- Ce₃SnO₈ (Pm-3m, #221): r²SCAN formation energy -3.09 eV/atom
- Ba₄SnSiTe₈ (Pm, #6): PBEsol volume 37.1 Å³/atom
- TaAl (P2₁/m, #11): rev-vdW-DF2 volume 16.6 Å³/atom
- MgTiAu₂ (P6₃/mmc, #194): v2-sregTM density of states within about 0.2 eV of the Fermi level 0.586 states/eV per atom
- ZrRuCuZn (Pmmm, #47): PBEsol (remark: without LO-TO splitting) highest zone-center phonon 236 cm-1
- SiGe (Amm2, #38): HSE06 longest distance from Si to its first shell of neighbours 2.412 Å
- AuCu₃O₂ (P2, #3): PBEsol lowest optical phonon at the zone centre (negative if imaginary) 24.84 cm⁻¹
- Zr₂AgSi (P4/mmm, #123): r²SCAN formation energy -0.32 eV/atom
- CaY₂O₄ (Cmcm, #63): RS-DDH calculated smallest direct gap 5.760 eV
- Pb₃SnS₄ (Amm2, #38): TPSS (remark: doubtful: it includes the strain energy of another functional's geometry) formation energy -0.52 eV/atom
- SnTl₂Se₂O₈ (R-3m, #166): PBEsol (remark: without LO-TO splitting) highest zone-center phonon 852 cm-1
- Y₃IrNi₂ (P4/mmm, #123): r²SCAN volume 19.4 Å³/atom